* PdSi (Pnma), free-standing 1.36 nm diameter [010] nanowire, 34 atoms per repeat, as Pd17Si17: r²SCAN (remark: not checked against measurements) energy per atom relative to the bulk crystal at 0 K 0.452 eV/atom, effective surface energy γ_eff at 0 K (excess energy per nominal area) 1.67 J/m^2
* ZrN (Fm-3m), freestanding (100) thin film (t = 2.29 nm), 10 atomic layers: PBEsol on rescaled r²SCAN geometries (remark: not checked against measurements) energy per atom relative to the bulk crystal at 0 K 0.103 eV/atom, effective surface energy γ_eff at 0 K (excess energy per nominal area) 1.59 J/m^2
* OsSi (Pm-3m), freestanding (110) thin film (t = 2.91 nm), 14 atomic layers: r²SCAN (remark: not checked against measurements) energy per atom relative to the bulk crystal at 0 K 0.101 eV/atom, effective surface energy γ_eff at 0 K (excess energy per nominal area) 1.86 J/m^2
* Re (P6_3/mmc), freestanding [10-10]-oriented nanowire, 1.05 nm in diameter,, 28 atoms per repeat: PBEsol on rescaled r²SCAN geometries (remark: not checked against measurements) energy per atom relative to the bulk crystal at 0 K 1.304 eV/atom, effective surface energy γ_eff at 0 K (excess energy per nominal area) 3.75 J/m^2
* TaN (Fm-3m), free-standing 0.65 nm diameter [111] nanowire, 24 atoms per repeat, as Ta12N12: r²SCAN (remark: not checked against measurements; partly reconstructed from the ideal cut; magnetic here, unlike the bulk, perhaps spuriously) energy per atom relative to the bulk crystal at 0 K 0.835 eV/atom, effective surface energy γ_eff at 0 K (excess energy per nominal area) 2.05 J/m^2
* ScAl (Pm-3m), freestanding (100) thin film (t = 0.51 nm), 3 atomic layers, both faces Al-terminated: PBEsol on rescaled r²SCAN geometries (remark: not checked against measurements) energy per atom relative to the bulk crystal at 0 K (excess atoms referenced to Al metal) 0.636 eV/atom, nominal-area surface energy γ (0 K, excess atoms at the chemical potential of bulk Al metal) 1.36 J/m^2
* Al3Ti (I4/mmm), free-standing 0.75 nm diameter [001] nanowire, D022 structure, 24 atoms per repeat, as Al18Ti6: RPBE on rescaled r²SCAN geometries (remark: not checked against measurements; partly reconstructed from the ideal cut) energy per atom relative to the bulk crystal at 0 K 0.901 eV/atom, effective surface energy γ_eff at 0 K (excess energy per nominal area) 1.68 J/m^2